Computed values

With HSE06@PBE, we obtain for the (010) orthorhombic KCNSe surface [Pbcm] (10.0 Å film) a theoretical min. direct gap of 4.625 eV.